{"compound": "initially bare wurtzite ZnO(10-10), after adsorbing 4.5 HBr per nm²", "system": "1.34 nm² cell", "method": "r²SCAN+rVV10", "remark": "from a provisional projection", "mean Br-Zn ICOHP for added Br bonded to 2 Zn [eV]": -1.56, "mean ICOBI per Br–Zn bond, added Br with 2 Zn neighbours": 0.27}